crystal	space group	system	theory	substitution energy [eV]
monoclinic Ga$_4$Pd$_8$Y	C2/m	$\mathrm{In_{Ga}}$ defect, 1 in every 8 substituted	DFT-r2SCAN	0.7